MgAuSb (space group P63/mmc) was studied in HSE06, where its calculated Eg equals 0.00 eV.